DFT results

At the DFT-PBEsol level, tetragonal rutile tin(IV) oxide (+2.4% (001) biaxial strain) shows an energy difference ΔE with respect to the unstrained lattice of 11.24 meV per atom and an average of the two in-plane principal stresses (tension taken as positive) of 6.271 GPa. At the DFT-PBEsol level, ordered InP$_{0.75}$As$_{0.25}$ [Cm, monoclinic] (-1% (010) biaxial strain) shows an energy difference ΔE with respect to the unstrained lattice of 2.049 meV per atom and an average of the two in-plane principal stresses (tension taken as positive) of -1.248 GPa. At the DFT-PBE level, Sn$_{3}$GeSi$_{2}$N$_{8}$ [Pm, monoclinic] (+1% (001) biaxial strain) shows an energy difference ΔE with respect to the unstrained lattice of 1.798 meV per atom and an average of the two in-plane principal stresses (tension taken as positive) of 2.182 GPa. According to DFT-r2SCAN, tetragonal hafnium(IV) oxide (under uniaxial strain of +1.6% in the [100] direction, other dimensions fixed) has an energy difference ΔE with respect to the unstrained lattice of 3.384 meV per atom and a stress along the uniaxial loading direction (positive for tension) of 6.016 GPa. According to rigid-ion Morse (force field), ZnMg$_{2}$O$_{3}$ [P$\bar{3}$m1, trigonal] (-1.6% [0001] uniaxial strain) has an energy difference ΔE with respect to the unstrained lattice of 2.051 meV per atom and a stress along the uniaxial loading direction (positive for tension) of -4.345 GPa. At the PET-MAD-S 1.6 (machine-learned potential) level, Co2GaAl [P4/mmm] (+2% biaxial strain in the (110) plane, other dimensions held) shows an energy difference ΔE with respect to the unstrained lattice of 11.46 meV per atom and an average of the two in-plane principal stresses (tension taken as positive) of 7.712 GPa. According to DFT (LDA), platinum disulphide [P$\bar{3}$m1, trigonal] (-0.8% [1$\bar{1}$00] uniaxial strain) has an energy difference ΔE with respect to the unstrained lattice of 0.621 meV per atom and a stress along the uniaxial loading direction (positive for tension) of -1.501 GPa. At the MACE-MPA-0 (machine-learned potential) level, Mg$_{3}$Sb$_{2}$P$_{4}$ [P$\bar{4}$3m, cubic] (+2.4% (001) biaxial strain) shows an energy difference ΔE with respect to the unstrained lattice of 5.199 meV per atom and an average of the two in-plane principal stresses (tension taken as positive) of 1.376 GPa. According to PET-OMat-S (machine-learned potential), Ga$_{2}$Th [P6/mmm, hexagonal] (-1.5% (0001) biaxial strain) has an energy difference ΔE with respect to the unstrained lattice of 6.113 meV per atom and an average of the two in-plane principal stresses (tension taken as positive) of -2.972 GPa. According to GFN1-xTB (tight binding), ordered Sn$_{0.2}$Si$_{0.3}$Ge$_{0.5}$ [I$\bar{4}$m2, tetragonal] (+3% (100) biaxial strain) has an energy difference ΔE with respect to the unstrained lattice of 17.02 meV per atom and an average of the two in-plane principal stresses (tension taken as positive) of 3.429 GPa. According to DFT-PBEsol, WTiO4 [Cmmm] (+1% biaxial strain in the (010) plane) (remark: doubtful: it includes the strain energy of another functional's geometry) has an energy difference ΔE with respect to the unstrained lattice of 10.81 meV per atom. At the PET-MAD-S 1.6 (machine-learned potential) level, NbTi$_{2}$N$_{3}$ [C2/m, monoclinic] ([010], [100] shear strain component = +2.4%) shows an energy difference ΔE with respect to the unstrained lattice of 2.300 meV per atom and a shear component of the stress tensor of 3.136 GPa. At the PET-OMat-S (machine-learned potential) level, CuZr$_{3}$ [Pm$\bar{3}$m, cubic] (-1.5% [111] uniaxial strain) shows an energy difference ΔE with respect to the unstrained lattice of 1.191 meV per atom and a stress along the uniaxial loading direction (positive for tension) of -1.306 GPa. At the DFT-PBEsol level, Mo$_{2}$W$_{3}$Nb [Amm2, orthorhombic] (under uniaxial strain of +2.25% in the [010] direction, other dimensions fixed) shows an energy difference ΔE with respect to the unstrained lattice of 10.48 meV per atom and a stress along the uniaxial loading direction (positive for tension) of 9.630 GPa. According to DFT-PBEsol, Al$_{8}$BC$_{5}$ [R$\bar{3}$m, rhombohedral] (+1.6% [0001] uniaxial strain) has an energy difference ΔE with respect to the unstrained lattice of 2.561 meV per atom and a stress along the uniaxial loading direction (positive for tension) of 4.418 GPa. According to MACE-MPA-0 (machine-learned potential), Zn$_{2}$CoMo [P4/mmm, tetragonal] ([001], [110] shear strain component = +2.25%) has an energy difference ΔE with respect to the unstrained lattice of 1.970 meV per atom and a shear component of the stress tensor of 2.059 GPa. According to r2SCAN+D3(BJ), calcium boride [Pm$\bar{3}$m, cubic] (-2.25% [001] uniaxial strain) has an energy difference ΔE with respect to the unstrained lattice of 7.514 meV per atom and a stress along the uniaxial loading direction (positive for tension) of -10.80 GPa. At the PET-OMat-S (machine-learned potential) level, β-NaFeO2-type magnesium silicon nitride (+0.8% (001) biaxial strain) shows an energy difference ΔE with respect to the unstrained lattice of 1.659 meV per atom and an average of the two in-plane principal stresses (tension taken as positive) of 3.026 GPa. At the vdW-DF level, CaLiN [Pnma, orthorhombic] (+2% (001) biaxial strain) shows an energy difference ΔE with respect to the unstrained lattice of 5.087 meV per atom and an average of the two in-plane principal stresses (tension taken as positive) of 2.654 GPa. At the SCAN level, MgSc2Ga2 [P4/mbm] (+1.5% biaxial strain in the (001) plane) (remark: doubtful) shows an energy difference ΔE with respect to the unstrained lattice of 1.344 meV per atom. According to r2SCAN+D3(BJ), magnesium germanium nitride [P3m1, trigonal] (under uniaxial strain of +1.6% in the [0001] direction, other dimensions fixed) has an energy difference ΔE with respect to the unstrained lattice of 2.634 meV per atom and a stress along the uniaxial loading direction (positive for tension) of 4.654 GPa. At the MACE-MPA-0 (machine-learned potential) level, AlGa$_{2}$InSb$_{4}$ [R3m, rhombohedral] (-2% [11$\bar{2}$0] uniaxial strain) shows an energy difference ΔE with respect to the unstrained lattice of 2.492 meV per atom and a stress along the uniaxial loading direction (positive for tension) of -1.276 GPa. At the DFT-PBE level, Ca6N2SbAs [Fm-3m] (-2.4% biaxial strain in the (110) plane) shows an energy difference ΔE with respect to the unstrained lattice of 12.32 meV per atom and an average of the two in-plane principal stresses (tension taken as positive) of -3.732 GPa. At the PET-OMat-S (machine-learned potential) level, Ga$_{4}$N$_{3}$P [P3m1, trigonal] (-3% (10$\bar{1}$0) biaxial strain) shows an energy difference ΔE with respect to the unstrained lattice of 20.91 meV per atom and an average of the two in-plane principal stresses (tension taken as positive) of -8.461 GPa. At the DFT-PBEsol level, ordered In$_{0.25}$Al$_{0.75}$N [Cm, monoclinic] (-1.5% [010] uniaxial strain) shows an energy difference ΔE with respect to the unstrained lattice of 2.251 meV per atom and a stress along the uniaxial loading direction (positive for tension) of -4.059 GPa. According to MACE-MPA-0 (machine-learned potential), AlGa$_{2}$As$_{3}$ [Cm, monoclinic] (-0.5% [100] uniaxial strain) has an energy difference ΔE with respect to the unstrained lattice of 0.176 meV per atom and a stress along the uniaxial loading direction (positive for tension) of -0.473 GPa. At the DFT-r2SCAN level, ordered Ge$_{0.5}$Sn$_{2.5}$N$_{4}$ [F$\bar{4}$3m, cubic] (-1.5% [001] uniaxial strain) shows an energy difference ΔE with respect to the unstrained lattice of 2.067 meV per atom and a stress along the uniaxial loading direction (positive for tension) of -3.279 GPa. According to MACE-MPA-0 (machine-learned potential), ordered Si$_{0.5}$Sn$_{0.5}$ [Pmma, orthorhombic] (-2% [010] uniaxial strain) has an energy difference ΔE with respect to the unstrained lattice of 1.571 meV per atom and a stress along the uniaxial loading direction (positive for tension) of -0.922 GPa. According to DFT-r2SCAN, Ga$_{6}$AsSb$_{5}$ [Cm, monoclinic] (-1% (001) biaxial strain) has an energy difference ΔE with respect to the unstrained lattice of 2.315 meV per atom and an average of the two in-plane principal stresses (tension taken as positive) of -1.278 GPa. According to DFT-PBE, Ruddlesden-Popper Sr3Mo2O7 [I4/mmm] (-1% biaxial strain in the (001) plane) (remark: doubtful) has an energy difference ΔE with respect to the unstrained lattice of 2.884 meV per atom. At the PET-OMAD-S (machine-learned potential) level, HfZrTiN3 [P-6m2] (-0.5% biaxial strain in the (0001) plane) shows an energy difference ΔE with respect to the unstrained lattice of 0.935 meV per atom and an average of the two in-plane principal stresses (tension taken as positive) of -2.792 GPa. At the PET-OMAD-S (machine-learned potential) level, Si4CGe3 [Amm2] (+3% uniaxial strain along [100], other dimensions held) shows an energy difference ΔE with respect to the unstrained lattice of 7.770 meV per atom and a stress along the uniaxial loading direction (positive for tension) of 4.471 GPa.